Simulation summary

double perovskite Sr₂ZnTeO₆ in I4/m, no. 87 was studied in r2SCAN+U, where its magnetic moment equals 0.00 μB per atom.
the lithium terbium sulfide LiTbS₂ in R3̄m, no. 166 was studied in r2SCAN meta-GGA (remark: 4f moments left out), where its magnetic moment equals 0.00 μB per atom.
the strontium iron uranium oxide Sr₂FeUO₆ in P2₁/c, no. 14 was studied in r2SCAN+U, where its magnetic moment equals 0.60 μB per atom.
Within r2SCAN meta-GGA, LaNi4P3 in P4/mmm is found to have a magnetic moment of 0.00 μB per atom.
Pd₄Au₃ intermetallic in R3̄m, no. 166 was studied in DFT (PBEsol), where its magnetic moment equals 0.00 μB per atom.
Within r2SCAN meta-GGA, Ni4P3S5 in R3 (remark: the magnetic order is undecided) is found to have a magnetic moment of 0.09 μB per atom.
ThSiO4 in I41/amd was studied in r2SCAN+rVV10, where its magnetic moment equals 0.00 μB per atom.
the lutetium molybdenum oxide Lu₂Mo₄O₁₅ in P2₁/c, no. 14 was studied in HSE06 hybrid DFT, where its magnetic moment equals 0.00 μB per atom.